DFT results

compound	space group	method	result	expt.
tetragonal CuFeO2	I-4m2	r²SCAN+U	mass density 4.43 g/cc; energy above the lowest-energy combination of other phases 120 meV per atom	CuFeO2 (delafossite, R-3m): density = 5.41 g/cm³ (natural mineral)
trigonal Al2Sn3N4	P3m1	r²SCAN+rVV10	mass density 5.92 g/cc; energy above the lowest-energy combination of other phases 103 meV per atom; cohesive energy Ec 4.77 eV atom⁻¹; DOS(EF) 0.10 per eV per atom	-
BaAcGe3	Fmmm	HSE06	mass density 6.20 g/cc; energy above the lowest-energy combination of other phases -26 meV per atom	-
triclinic Sb2SiSe7	P1	r²SCAN+rVV10	mass density 4.93 g/cc; energy above the lowest-energy combination of other phases 91 meV per atom; cohesive energy Ec 3.14 eV atom⁻¹	-
tetragonal LuCo4Ge2	P42/mnm	r²SCAN	mass density 9.59 g/cc; energy above the lowest-energy combination of other phases 63 meV per atom; cohesive energy Ec 4.72 eV atom⁻¹; DOS(EF) 0.61 per eV per atom	-
hexagonal Nb3MnP4	P-6m2	r²SCAN+rVV10	mass density 6.10 g/cc; energy above the lowest-energy combination of other phases 11 meV per atom; cohesive energy Ec 5.73 eV atom⁻¹; DOS(EF) 0.27 per eV per atom	-
Pd3As2S6	P-3m1	rev-vdW-DF2	mass density 4.97 g/cc; energy above the lowest-energy combination of other phases 18 meV per atom	-
triclinic InIrO	P-1	r²SCAN	mass density 11.92 g/cc; energy above the lowest-energy combination of other phases 76 meV per atom; cohesive energy Ec 5.12 eV atom⁻¹; DOS(EF) 0.32 per eV per atom	-
monoclinic Bi2CrSbS6	P21/m	r²SCAN	mass density 5.66 g/cc; energy above the lowest-energy combination of other phases 21 meV per atom; cohesive energy Ec 3.37 eV atom⁻¹	-
Ir4As3	Pnma	r²SCAN	mass density 14.74 g/cc; energy above the lowest-energy combination of other phases 277 meV per atom; cohesive energy Ec 5.38 eV atom⁻¹; DOS(EF) 0.44 per eV per atom	-
Zr4V3CrAs4	Pm	PBEsol	mass density 7.54 g/cc; energy above the lowest-energy combination of other phases 33 meV per atom; DOS(EF) 0.58 per eV per atom	-
rhombohedral BiSc3Te6	R3m	r²SCAN+rVV10	mass density 5.89 g/cc; energy above the lowest-energy combination of other phases 49 meV per atom; cohesive energy Ec 4.12 eV atom⁻¹	-